DFT results

CdSmCsSe$_3$ (Cmcm) | r2SCAN+rVV10 (remark: 4f levels left out) | energy above hull (E$_{hull}$): 0.0 meV/atom | D$_{calc}$: 5.50 g cm⁻³; vs experiment: density = 5.529 g/cm³ (orthorhombic, 153 K, calculated from X-ray cell)
MnCa$_6$O$_8$ (Fm$\bar{3}$m) | r2SCAN+U | phonon contribution to the Helmholtz free energy (T = 50 K): 60 meV/atom | phonon contribution to the Helmholtz free energy (T = 100 K): 60 meV/atom | phonon contribution to the Helmholtz free energy (T = 200 K): 52 meV/atom | phonon contribution to the Helmholtz free energy (T = 298 K): 37 meV/atom | phonon contribution to the Helmholtz free energy (T = 600 K): -47 meV/atom | phonon contribution to the Helmholtz free energy (T = 1000 K): -214 meV/atom
LaLuO3 (R-3), holes | r2SCAN with spin–orbit coupling | Seebeck coefficient S at T = 600 K and doping concentration 1e+18 cm⁻³: 784 μV/K | Seebeck coefficient S at T = 600 K and doping concentration 1e+19 cm⁻³: 585 μV/K | Seebeck coefficient S at T = 600 K and doping concentration 1e+20 cm⁻³: 387 μV/K | Seebeck coefficient S at T = 600 K and doping concentration 1e+21 cm⁻³: 187 μV/K
HgCd2SeS2 (Cmc21), holes | HSE06 with spin–orbit coupling | maximum S²σ/τ at 300 K for abs(S) ≥ 100 μV/K: 6.2 ×10¹⁰ W/(m K² s)
HfCr$_3$Cu$_2$Se$_8$ (R$\bar{3}$m), T/K = 600 | DFT-r2SCAN (remark: metallic, and in good metals electrons carry most of the heat; the lattice part leaves out scattering by electrons, so may be too high) | grain-interior phonon thermal conductivity parallel to a at 100 nm grain size: 1.6 W m-1 K-1 | grain-interior phonon thermal conductivity parallel to b at 100 nm grain size: 1.6 W m-1 K-1 | lattice thermal conductivity along the c axis within a single 100 nm grain: 1.3 W m-1 K-1
wurtzite beryllium monosulfide (P6$_3$mc), valence-band holes | r2SCAN with spin–orbit coupling | Seebeck coefficient S at T = 600 K and doping concentration 1e+18 cm⁻³: 638 μV/K | Seebeck coefficient S at T = 600 K and doping concentration 1e+19 cm⁻³: 441 μV/K | Seebeck coefficient S at T = 600 K and doping concentration 1e+20 cm⁻³: 252 μV/K | Seebeck coefficient S at T = 600 K and doping concentration 1e+21 cm⁻³: 102 μV/K
SnCu$_4$P$_{10}$ (R3m) | DFT-r2SCAN | gravimetric heat capacity (T = 300 K): 0.471 J/g·K
LaKO$_2$ (R$\bar{3}$m), T/K = 300 | DFT-r2SCAN | κ$_L$: 4.7 W m-1 K-1 | κ$_L$ (isotopically pure): 4.7 W m-1 K-1 | lattice thermal conductivity of a polycrystal with 100 nm grains: 3.5 W m-1 K-1 | phonon thermal diffusivity D$_{ph}$: 2.3 mm²/s | volumetric heat capacity at constant volume: 2.01 MJ/(m³ K) | heat-capacity-weighted anharmonic phonon linewidth as a percentage of frequency: 3.5